Computed values

GaTi₄N₂S in P6̄m2, No. 187, in the Ti₄GaC₂S lattice
functional: HSE
near-Fermi-level density of states (DOS, window half-width ≈ 0.2 eV): 0.414 states/eV per atom

FeMn₂Si in Pmmm, No. 47
functional: GGA-PBEsol
remark: doubtful
near-Fermi-level density of states (DOS, window half-width ≈ 0.2 eV): 0.821 states/eV per atom
average Fermi velocity: 1.772 10⁵ m/s
electron spin polarization in an energy window around EF: 76.17 %
G_VRH: 128.4 GPa
modulus of elasticity (Hill average): 326.4 GPa
largest local spin magnetic moment μ_spin: 2.238 μB

ZnVSc₂ in P4/mmm, No. 123
functional: GGA-PBEsol
remark: not the ground state; doubtful
near-Fermi-level density of states (DOS, window half-width ≈ 0.2 eV): 1.188 states/eV per atom
average Fermi velocity: 2.248 10⁵ m/s
G_VRH: 42.23 GPa
modulus of elasticity (Hill average): 109.2 GPa
stiffness matrix element C11: 134.7 GPa
stiffness matrix element C12: 42.91 GPa

Au₅Ti in Cmmm, No. 65, 10 GPa
functional: DFT-LDA
near-Fermi-level density of states (DOS, window half-width ≈ 0.2 eV): 0.811 states/eV per atom
electron spin polarization in an energy window around EF: 14.50 %
largest local spin magnetic moment μ_spin: 0.269 μB

PtSnS₂Te₂ in P2/m, No. 10, -2.4% axial strain in the [100] direction
functional: DFT-LDA
remark: doubtful: it relaxed to a cell whose proportions differ from the given one's by over 8%
near-Fermi-level density of states (DOS, window half-width ≈ 0.2 eV): 0.330 states/eV per atom
E_strained − E_unstrained: 0.982 meV/atom
applied uniaxial stress (σ > 0 for tension): -0.462 GPa

Fr2CsAuF6 in Fm-3m
functional: WC
near-Fermi-level density of states (DOS, window half-width ≈ 0.2 eV): 0.951 states/eV per atom

2H-Ag, (112̄0) in-plane biaxial strain of -1%
functional: v2-sregTM
near-Fermi-level density of states (DOS, window half-width ≈ 0.2 eV): 0.282 states/eV per atom
average Fermi velocity: 13.39 10⁵ m/s

Au5Sn in C2
functional: mBEEF
near-Fermi-level density of states (DOS, window half-width ≈ 0.2 eV): 0.263 states/eV per atom

rock-salt HfN, under +5.4% shear between [110] and [001]
functional: LAK
near-Fermi-level density of states (DOS, window half-width ≈ 0.2 eV): 0.287 states/eV per atom
average Fermi velocity: 11.08 10⁵ m/s
shearing stress: 6.481 GPa

Sn₂Al₃RuY₃ in P6̄2m, No. 189, in the Sc₃RuAl₃Sn₂ lattice
functional: optB88-vdW
near-Fermi-level density of states (DOS, window half-width ≈ 0.2 eV): 0.393 states/eV per atom

AuCo₃Ca₂ in R3̄m, No. 166
functional: r²SCAN
near-Fermi-level density of states (DOS, window half-width ≈ 0.2 eV): 0.600 states/eV per atom
electron spin polarization in an energy window around EF: -59.40 %
largest local spin magnetic moment μ_spin: 1.680 μB

Mg2CoSn in P63/mmc, -1% uniaxial strain along [11-20]
functional: HSE
near-Fermi-level density of states (DOS, window half-width ≈ 0.2 eV): 0.382 states/eV per atom
E_strained − E_unstrained: 0.395 meV/atom
applied uniaxial stress (σ > 0 for tension): -0.841 GPa

RhLa₂Se in R3̄m, No. 166
functional: r2SCAN+SOC
near-Fermi-level density of states (DOS, window half-width ≈ 0.2 eV): 0.611 states/eV per atom
average Fermi velocity: 4.054 10⁵ m/s

CuAl6Si2 in P-62m
functional: GGA-PBEsol
near-Fermi-level density of states (DOS, window half-width ≈ 0.2 eV): 0.356 states/eV per atom

Ti6NiAs2 in P-62m
functional: r2SCAN+SOC
near-Fermi-level density of states (DOS, window half-width ≈ 0.2 eV): 0.749 states/eV per atom

Fe5SiAs in P4/mmm
functional: PBEsol+SOC
near-Fermi-level density of states (DOS, window half-width ≈ 0.2 eV): 1.112 states/eV per atom
largest local spin magnetic moment μ_spin: 2.257 μB
largest magnitude of the atomic orbital moment μL: 0.054 μB